Compound & Space group & Theory & Net magnetic moment [μB per atom] \\
\hline
YRu₂Ge₂ & I4/mmm & r2SCAN meta-GGA & 0.00 \\
ScPtAl & Pnma & r2SCAN meta-GGA & 0.00 \\